HSE06 hybrid DFT run on fergusonite lutetium tantalate (C2/c), (001) biaxial strain, ε = +1% (remark: doubtful) finished: me* = 1.43 m₀
v2-sregTM run on copper aluminum disulfide (CuAlS2) (R-3m) finished: me* = 0.40 m₀; vs experiment: CuAlS2 (I-42d): electron mass 0.12 m_e (single crystal, exciton reflectivity analysis)
SCAN run on Y2ScAlO6 (C2/m) finished: me* = 0.96 m₀
vdW-DF3-opt1 run on LiCdBr3 (C2/m) finished: me* = 0.36 m₀
r2SCAN meta-GGA run on KRb2Ag3O6 (C2/m) finished: me* = 0.78 m₀
rVV10 run on CF2OS (P21/c), (010) biaxial strain, ε = -0.75% finished: me* = 3.36 m₀
SG4 run on NaAgZn2F6 (P4/mmm) finished: me* = 0.50 m₀
GLLB-SC run on Mg2CdI6 (C2/m) finished: me* = 1.04 m₀
r2SCAN+D3(BJ) run on C20H8S2 (P21/c), at 3 GPa finished: me* = 3.21 m₀
DFT (PBEsol) run on RbHg2ScTe4 (I222), +1.5% shear, axes [010] and [100] finished: me* = 0.48 m₀
DFT (PBEsol) run on CsOsF6 (R-3m), -0.5% uniaxial strain along [1-100] (remark: doubtful) finished: me* = 4.87 m₀
DFT (PBEsol) run on Li2HgGeS2Se2 (Fmm2), (001) biaxial strain, ε = -2% finished: me* = 0.17 m₀
GLLB-SC run on CH4N2Se (P4/nmm) finished: me* = 0.97 m₀
GFN1-xTB (tight binding) run on ordered Mo0.25W0.75S2 (Imm2), -0.5% uniaxial strain parallel to [100] finished: me* = 0.78 m₀
r2SCAN+D3(BJ) run on ruthenium tetroxide (RuO4) (C2/c), (100) biaxial strain, ε = -3% finished: me* = 2.26 m₀
DFT (PBEsol) run on SrSnTi2O6 (R3), on the lattice of SrSnHf2O6 (remark: doubtful) finished: me* = 4.58 m₀